Calculations on BaAg₂SnSe₃Te (P1, #1) (under biaxial strain of -1% in the (001) plane) with HSE yield a calculated band-gap energy of 1.04 eV.
Calculations on Mn₆Al₂BC (R3̄m, #166) with PET-OMat-S (machine-learned potential) yield a K0 of 161 GPa.
Calculations on FeNi₅ (Pmmm, #47) (under +3.38% shear between [001] and [010]) with EAM (force field) yield a strain energy of 4.678 meV atom⁻¹ and a shear stress σs of 4.016 GPa.
With HSE, we obtain for Ni₂SSe₂ (R3̄m, #166) (at 3 GPa) a mean density of states in a window of roughly ±0.2 eV centred on EF of 0.424 states/eV per atom.